Computed values

Pd3Cs2S4 (space group Fmmm), (110) slab, 8.1 Å film by PET-OMat-S (machine-learned potential) -> specific surface energy 0.65 J/m²
Mo3WS3Se5 (space group Pm) by DD-r2SCANH -> computed widest DOS gap near the Fermi level E_F 1.201 eV, computed energy of the lowest unoccupied state relative to the highest occupied state 1.201 eV
ZnNi3Ca2Si4 (space group P-4m2), neutral Si vacancy (VSi) (site 1 of 3), 30-atom cell, from the pure elements by GGA-PBEsol -> formation enthalpy 2.31 eV
TiPdNiSn (space group F-43m) by r2SCAN+rVV10 -> electronic density of states near the Fermi level (within about 0.2 eV) 0.596 states/eV per atom, average v_F 3.486 10⁵ m/s
Al3CoNb2, (10-10) slab, about 13 Å thick (on the ordered crystal's own axes), with Ru for the outermost Al by r²SCAN -> electronic density of states near the Fermi level (within about 0.2 eV) 0.893 states/eV per atom
TiHfSi2O8 (space group Immm), (001) slab, 9.6 Å film by DFT-LDA -> ionization energy 7.29 eV
RhSeI (space group P2_1/m), two-dimensional (2D) nanosheet, 1 layer by HSE06+D3 -> computed minimum vertical band gap 2.061 eV
PtSrBa (space group P3m1), (11-20) slab, 4.4 Å film by r2SCAN+D3(BJ) -> electron affinity 2.31 eV
In2Mn2Nb3Ta (space group I4/mmm) by GGA-PBEsol -> volume per atom 16.6 A^3/atom
HfZrSe3Te (space group C2/m), neutral Zr-on-Hf antisite, 36-atom cell, from the pure elements by HSE06+D3(BJ) (remark: doubtful: it includes the strain energy of another functional's geometry) -> formation enthalpy -0.10 eV
Sn4Pb4Se3Te5 (space group Cm), Ge dopant on a Pb site (GePb) (site 1 of 3), 1 in 8 by GGA-PBEsol -> ΔE_sub 0.75 eV
CaAg2In (space group Fm-3m), (110) surface, 4.9 Å film by r2SCAN+D3(BJ)-ATM -> specific surface energy 0.81 J/m²